Pd7 Rh2 (10-10) (space group P-31m), slab thickness = 16.3 Å / HSE06 (remark: doubtful: it includes the strain energy of another functional's geometry) / surface energy: 1.73 J/m2
Ba4SrInAl5 (space group P-6m2), La substituting for Ba (14-fold site), 1 in 12 / GGA-PBEsol (remark: doubtful) / substitution energy: -0.46 eV
Li6 Nb1 O8 Ta1 (space group P-1) / HSE03 (remark: doubtful: it includes the strain energy of another functional's geometry) / energy of mixing from Li3TaO4 and Li3NbO4 in the C2/m structure: 0.101 meV/atom
Ca1 Ir1 O3 (space group P6322), Cr dopant on an Ir site (Cr_Ir), 1/6 substitution / r2SCAN+rVV10 / density of states within about 0.4 eV of the Fermi level: 0.322 states/eV per atom / spin polarisation near the Fermi level: -50.90 % / net spin moment of the cell: 0.976 μB / largest spin moment on one atom: 1.854 μB
Br2 Cl4 Cs2 Ge1 (101) (space group I4/mmm), slab thickness = 11.9 Å / AM05 / ionization potential: 5.93 eV
Ta4AlC3 MAX phase, Ru dopant on a Ta site (Ru_Ta) (6-fold site), doped with 12.5% ruthenium / mBEEF / density of states within about 0.4 eV of the Fermi level: 0.337 states/eV per atom
Bi1 In2 Ni8 (space group P4/mmm), neutral Ni vacancy (V_Ni) (site 3 of 3), 44 atoms per supercell / r²SCAN / mean outward shift of the defect site's first shell of neighbours: 0.005 Å / largest shift of a host atom: 0.155 Å
ordered Zr2.5Ti2.5Ge3 (space group Amm2), neutral Ti vacancy (V_Ti) (5-fold site), pure-element reservoirs, 32-atom supercell / HSE06 (remark: doubtful: it includes the strain energy of another functional's geometry) / formation energy: 3.09 eV
S6 Se2 Sn3 Ti1 (space group C2), neutral S vacancy (V_S) (site 1 of 3), 24 atoms per supercell / HSE06 / calculated widest gap near the Fermi level: 0.707 eV / calculated gap between filled and empty levels: 0.707 eV
As1 Cs1 Cu1 (space group C2/m), neutral As vacancy (V_As), pure-element reservoirs, 36-atom supercell / r²SCAN / formation energy: 1.75 eV
Ba4 S1 Si2 Te7 (space group Pm) / r²SCAN / formation energy: -1.36 eV/atom
Au2 Pd2 Zn1 (space group Fmmm) / HSEsol / density of states within about 0.4 eV of the Fermi level: 0.215 states/eV per atom